According to TASK, Mg2AgAlSe4 (I-42m) has an electron effective mass m* of 0.24 mₑ.

At the r2SCAN meta-GGA level, monoclinic MgCdHg4Zn2Te8 (Cm) shows an electron effective mass m* of 0.04 mₑ.

At the EV93 level, LaYO4 (Cm) (remark: doubtful) shows an electron effective mass m* of 1.93 mₑ.

At the rev-vdW-DF2 level, an ultrathin sheet of orthorhombic Ge4SSe3 (Cmc21) (2-layer-thick film) (remark: doubtful) shows an electron effective mass m* of 2.11 mₑ.

At the DFT (PBEsol) level, orthorhombic RbBa2TaO5 (Immm) (remark: doubtful) shows an electron effective mass m* of 1.61 mₑ.

At the MS1 level, monoclinic Mg6SeS5 (Pm) shows an electron effective mass m* of 0.28 mₑ.

At the r2SCAN+D3(BJ) level, rhombohedral VTe2H (R3m) shows an electron effective mass m* of 0.66 mₑ.

According to DFT-LDA, a sheet of CaTlSCl (R3m) (2 layers) has an electron effective mass m* of 0.97 mₑ.